Calculated properties

reaction N2* → 2 N* on Al-terminated D023-ZrAl3(110) by r2SCAN+rVV10//rev-vdW-DF2 (remark: the same calculation in rev-vdW-DF2 missed its lab check) => activation energy from the adsorbed reactant 0.28 eV, TS energy vs. gas-phase reactant -0.35 eV
amorphous Ga2O3 (a-Ga2O3), O atom (bonded to 3 Ga; 2.77 Å from the defect) (the lower in coupling of 2 such) at interstitial H (charge -1; as H on metal; nearest metals Ga at 1.6 Å, Ga at 2.5 Å, Ga at 3.0 Å, Ga at 3.2 Å and Ga at 3.3 Å) by DFT (r2SCAN) (remark: such values missed their lab check; a learned potential made the glass; usually not the lowest form at this charge; includes a lasting rearrangement of the glass) => NQCC C_Q for ¹⁷O 6.38 MHz, electric field gradient asymmetry parameter 0.55